Simulation summary

[r²SCAN+rVV10] MgZrAs2Se6 (P21/c): density = 4.83 g/cm³, energy above competing phases = 64 meV/atom, cohesive energy = 3.79 eV/atom